Simulation summary

- Nb2Te3 [P21/m], (010) surface, 8.9 Å film: HISS work function Φ 4.95 eV
- IrKS2 [R-3m, rhombohedral], (11-20) slab, 5.6-Å-thick slab: r2SCAN work function Φ 3.53 eV
- GaVO2 [R-3m, rhombohedral], (11-20) slab, 8.3-Å-thick slab: rMS-RPBEl work function Φ 3.65 eV
- Ti2Pd5 [C2/c], (001) surface, 3.5 Å film: PBEsol work function Φ 4.07 eV